DFT results

According to r2SCAN meta-GGA, an O atom (bonded to 4 Zn; 2.68 Å from the defect) at an O vacancy (charge 0; the missing O was bonded to 2 In and 1 Zn; nearest metals In at 2.1 Å, In at 2.2 Å, Zn at 2.5 Å, Zn at 2.8 Å and Zn at 3.6 Å) in low-density amorphous structure of InGaZnO4 at 4.75 grams per cubic centimetre (remark: such values missed their lab check; a learned potential made the glass; the sign means little, as η is near 1) has a C_Q (e²qQ/h) of ¹⁷O of 2.28 MHz and an asymmetry parameter η of the electric field gradient tensor of 0.95.